First-principles data

With transition-state theory on PBEsol, we obtain for an isolated Cu adatom at an Mn-alloyed B-type step edge on Cu(111) (Mn in alternate edge sites) (remark: the same calculation in r2SCAN+rVV10 missed its lab check on barriers; the added element's arrangement is assumed; the prefactor is assumed, and may be tenfold off) an exchange-mediated step-descent rate per path, 25 °C of 2.6e+10 s⁻¹ and an exchange-mediated step-descent rate per path, 100 °C of 6.1e+10 s⁻¹.